Simulation summary

We ran PBE0@PBE on Sb4Se3Te3 (space group P-1, no. 2) and found that its theoretical largest Eg near the Fermi energy is 1.135 eV and its theoretical electronic gap between occupied and empty levels is 1.135 eV. Measurements on Sb2Se1.5Te1.5 (alloy) find an optical gap of 0.09 eV (optical properties).